Calculated properties

compound; system; theory; remark; result
β-Si₃N₄(0001) facet functionalized with F at 6.0/nm² and NH at 6.0/nm²; ligand transfer F* + Ga(NMe2)3 → NMe2* + GaF(NMe2)2, which hands NMe2 to a top Si atom (originally bonded to 3 N and 1 F), 1.50 nm^2 surface supercell; ωB97M-V//r²SCAN+rVV10; not checked against measurements; "reactant adsorption energy before reaction (negative means binding) -0.76 eV; overall reaction energy, separated reactants to separated products 0.16 eV; reaction energy from the separated reactants to the adsorbed products, before desorption -0.44 eV; product desorption energy 0.60 eV"
clean GaAs (110); "reaction GaCl3(g) → GaCl2* + Cl* (dissociative adsorption; GaCl2 goes to the As atom and Cl to the Ga atom) at two bonded surface atoms (bare Ga and bare As), periodic surface cell, 1.35 nm²"; rev-vdW-DF2//r²SCAN+rVV10; not checked against measurements; "reactant adsorption energy (negative if bound) -2.00 eV; reaction energy relative to the separated reactants -1.56 eV"
bromine-terminated silicon (111) with one Si-Br bond per top-layer atom; etch step (*Si)3SiBr + H2O(g) → (*Si)2SiBr(OH) + *SiH (H2O breaking the Si-Si back bond), supercell cross-section 1.15 nm²; r²SCAN+rVV10; not checked against measurements; E_ads of the reactant (negative if bound) -0.17 eV
hydroxylated β-Ga2O3(010), with 5.8 terminal OH and 5.8 bridging OH per nm²; "reaction O-GaEt2* + O3 → O-GaEt(CH2CH2-OOOH)* (oxidant's insertion; following O-H* + GaEt3 → O-GaEt2* + C2H6; the grafted Ga is bonded to one O and one OH of the surface), 1.37 nm² cell"; RPBE//r²SCAN+rVV10; "not checked against measurements; an electron probably moves on adsorption; its electronic state is in doubt; the surface has already gained unpaired spins"; reactant adsorption energy (negative if bound) -0.35 eV
(100) LiF; ligand transfer F* + Ti(NMe2)4 → NMe2* + TiF(NMe2)3, which hands NMe2 to a top Li atom (originally bonded to 5 F), 1.18 nm^2 surface supercell; rev-vdW-DF2//r²SCAN+rVV10; not checked against measurements; "reactant adsorption energy before reaction (negative means binding) -0.39 eV; overall reaction energy, separated reactants to separated products 1.68 eV; reaction energy from the separated reactants to the adsorbed products, before desorption 1.63 eV; product desorption energy 0.04 eV"
clean (001) facet of monoclinic WO₃; reaction HfCl4 → HfCl3* + Cl* (dissociative adsorption), periodic surface cell, 1.08 nm²; ωB97M-V//r²SCAN+rVV10; not checked against measurements; "reactant adsorption energy (negative if bound) -1.53 eV; reaction energy relative to the separated reactants -1.27 eV"
Ge(111), with one F on each top Ge atom; "etch step Cl2(g) → Cl (on its neighbour Ge) + Cl (on the site's own Ge), with the surface's Ge-Ge (the named bond) parted (the first reaction of Cl2 near the Ge-Ge back bond of (*Ge)2GeF2; once the site has reacted with 1 F2), 1.25 nm² cell"; HSE06-D3(BJ)//r²SCAN+rVV10; "not checked against measurements; an adsorbed atom starts beneath the surface"; "reactant adsorption energy before reaction (negative means binding) -0.22 eV; reaction energy from the separated reactants to the product -1.45 eV"
α-cristobalite SiO₂(101) with 4.9 × 10¹⁴ OCH₃ cm⁻²; etch step (*O)3Si(OCH3) + HCl(g) → (*O)2SiCl(OCH3) + *OH (HCl breaking the Si-O back bond), supercell cross-section 1.63 nm²; rev-vdW-DF2//r²SCAN+rVV10; not checked against measurements; "E_ads of the reactant (negative if bound) -0.36 eV; reaction energy from separated reactants to product 1.12 eV; energy of reaction from isolated reactants to product at the most favorable site sampled 0.29 eV"